r²SCAN+rVV10 gives HgSn4Se8 in R-3m, #166 a Hg 5d electron count per atom (filled states) of 9.9, an occupied Hg 5d band center relative to the Fermi level of -7.41 eV, a Sn 5s electron count per atom (filled states) of 1.4, an occupied Sn 5s band center relative to the Fermi level of -7.94 eV, a Sn 5p electron count per atom (filled states) of 2.0 and a Se 4p electron count per atom (filled states) of 4.5.
r2SCAN meta-GGA gives CeCoSi in P4/nmm, #129 a Ce 5d electron count per atom (filled states) of 2.5, an occupied Ce 5d band center relative to the Fermi level of -2.12 eV, a Ce 4f electron count per atom (filled states) of 1.1, an occupied Ce 4f band center relative to the Fermi level of -0.50 eV, a Co 3d electron count per atom (filled states) of 7.9 and an occupied Co 3d band center relative to the Fermi level of -2.05 eV.
r2SCAN meta-GGA gives TiNb2Ge in Cmcm, #63 a Ti 3d electron count per atom (filled states) of 2.9, an occupied Ti 3d band center relative to the Fermi level of -1.56 eV, a Nb 4d electron count per atom (filled states) of 4.3, an occupied Nb 4d band center relative to the Fermi level of -2.02 eV, a Ge 4s electron count per atom (filled states) of 1.4 and an occupied Ge 4s band center relative to the Fermi level of -9.11 eV.
r2SCAN meta-GGA gives Zr4Rh3Ge in Pm, #6 a Zr 4d electron count per atom (filled states) of 2.9, an occupied Zr 4d band center relative to the Fermi level of -2.40 eV, a Rh 4d electron count per atom (filled states) of 8.3, an occupied Rh 4d band center relative to the Fermi level of -2.98 eV, a Ge 4s electron count per atom (filled states) of 1.4 and an occupied Ge 4s band center relative to the Fermi level of -9.18 eV.
r2SCAN meta-GGA predicts that Na2UNpN4 in P2/m has a Np 5f electron count per atom (filled states) of 3.8, a band center ε_5f − E_VBM of occupied Np states of -1.46 eV, a N 2p electron count per atom (filled states) of 3.8 and a band center ε_2p − E_VBM of occupied N states of -3.10 eV.
r²SCAN+rVV10 gives C18H18OSi in P21, #4 an O 2p electron count per atom (filled states) of 4.2 and a band center ε_2p − E_VBM of occupied O states of -4.49 eV.
r2SCAN meta-GGA predicts that SrZnZr2N4 in Cmcm, #63 has a Zn 3d electron count per atom (filled states) of 9.9, a band center ε_3d − E_VBM of occupied Zn states of -6.52 eV, a Zr 4d electron count per atom (filled states) of 2.1, a band center ε_4d − E_VBM of occupied Zr states of -3.11 eV, a N 2p electron count per atom (filled states) of 4.4 and a band center ε_2p − E_VBM of occupied N states of -2.46 eV.
r²SCAN+rVV10 gives LaInBi2 in P4/mmm, #123 a La 5d electron count per atom (filled states) of 2.2, a La 4f electron count per atom (filled states) of 0.2, an occupied La 4f band center relative to the Fermi level of -1.16 eV, an In 5s electron count per atom (filled states) of 1.4, an occupied In 5s band center relative to the Fermi level of -5.02 eV and an In 5p electron count per atom (filled states) of 1.7.
r²SCAN+rVV10 gives SrBi in P4/mmm a Bi 6s electron count per atom (filled states) of 1.9, an occupied Bi 6s band center relative to the Fermi level of -10.36 eV, a Bi 6p electron count per atom (filled states) of 4.3 and an occupied Bi 6p band center relative to the Fermi level of -1.80 eV.
r2SCAN meta-GGA gives ScAuGa in Pnma, #62 a Ga 4p electron count per atom (filled states) of 2.8 and an occupied Ga 4p band center relative to the Fermi level of -3.03 eV.
r2SCAN meta-GGA gives Ba5Tm8Zn4O21 in I4/m, #87 an O 2p electron count per atom (filled states) of 5.1 and a band center ε_2p − E_VBM of occupied O states of -1.99 eV.
r²SCAN+rVV10 predicts that CsGe2SbCl8 in P-1 has a Cs 5p electron count per atom (filled states) of 6.0, a band center ε_5p − E_VBM of occupied Cs states of -6.96 eV, a Ge 4s electron count per atom (filled states) of 1.9, a band center ε_4s − E_VBM of occupied Ge states of -5.75 eV, a Ge 4p electron count per atom (filled states) of 1.6 and a Sb 5s electron count per atom (filled states) of 2.0.
r2SCAN meta-GGA gives TiTaGaC in P63mc, #186 a Ga 4p electron count per atom (filled states) of 2.3, an occupied Ga 4p band center relative to the Fermi level of -3.06 eV, a C 2p electron count per atom (filled states) of 3.3 and an occupied C 2p band center relative to the Fermi level of -4.38 eV.
r2SCAN meta-GGA gives Y3NiSn5 in P-62m, #189 a Sn 5p electron count per atom (filled states) of 2.8 and an occupied Sn 5p band center relative to the Fermi level of -3.23 eV.
r2SCAN meta-GGA predicts that BaLaMgNbO6 in F-43m, #216 has a Nb 4d electron count per atom (filled states) of 2.5, a band center ε_4d − E_VBM of occupied Nb states of -3.45 eV, an O 2p electron count per atom (filled states) of 5.1 and a band center ε_2p − E_VBM of occupied O states of -1.85 eV.
r2SCAN meta-GGA predicts that Mg3Sn(CO3)4 in R32, #155 has a Sn 5s electron count per atom (filled states) of 1.9, a band center ε_5s − E_VBM of occupied Sn states of -3.47 eV, a Sn 5p electron count per atom (filled states) of 0.9, a band center ε_5p − E_VBM of occupied Sn states of -4.95 eV, a C 2p electron count per atom (filled states) of 1.4 and a band center ε_2p − E_VBM of occupied C states of -7.08 eV.
r2SCAN meta-GGA predicts that LaSc4Si4 in P212121, #19 has a Si 3p electron count per atom (filled states) of 3.2 and an occupied Si 3p band center relative to the Fermi level of -2.59 eV.
r2SCAN meta-GGA predicts that NiRh3Ge4 in Pm, #6 has a Ge 4p electron count per atom (filled states) of 2.6 and an occupied Ge 4p band center relative to the Fermi level of -3.75 eV.
r2SCAN meta-GGA gives ThAu2In in Fm-3m, #225 an In 5s electron count per atom (filled states) of 1.3, an occupied In 5s band center relative to the Fermi level of -5.69 eV, an In 5p electron count per atom (filled states) of 2.3 and an occupied In 5p band center relative to the Fermi level of -2.87 eV.
r2SCAN meta-GGA gives Zr5InBi3 in P63/mcm, #193 a Bi 6s electron count per atom (filled states) of 1.6, an occupied Bi 6s band center relative to the Fermi level of -11.92 eV, a Bi 6p electron count per atom (filled states) of 3.5 and an occupied Bi 6p band center relative to the Fermi level of -3.73 eV.
r2SCAN meta-GGA gives V4RuIr3 in Pmc21, #26 a V 3d electron count per atom (filled states) of 3.8, an occupied V 3d band center relative to the Fermi level of -2.61 eV, a Ru 4d electron count per atom (filled states) of 7.3, an occupied Ru 4d band center relative to the Fermi level of -3.07 eV, an Ir 5d electron count per atom (filled states) of 7.9 and an occupied Ir 5d band center relative to the Fermi level of -3.90 eV.
r2SCAN meta-GGA gives LuNi4P2 in P42/mnm, #136 a Lu 5d electron count per atom (filled states) of 2.6, a Lu 4f electron count per atom (filled states) of 14, an occupied Lu 4f band center relative to the Fermi level of -4.76 eV, a Ni 3d electron count per atom (filled states) of 8.8, an occupied Ni 3d band center relative to the Fermi level of -2.26 eV and a P 3p electron count per atom (filled states) of 3.8.
r2SCAN meta-GGA gives Ti4C2ON in R-3m, #166 a N 2p electron count per atom (filled states) of 4.2 and an occupied N 2p band center relative to the Fermi level of -4.94 eV.
r2SCAN meta-GGA gives Ce4B2N5 in C2/m, #12 a N 2p electron count per atom (filled states) of 3.9 and an occupied N 2p band center relative to the Fermi level of -3.92 eV.